Task: estimate the r2SCAN result for Th7Co4Ge2Si7 [No. 11].
Answer: volume per atom 21 Å3/atom

Task: estimate the r²SCAN+U result for Ca4NiHf3O12 [No. 2].
Answer: volume per atom 12 Å3/atom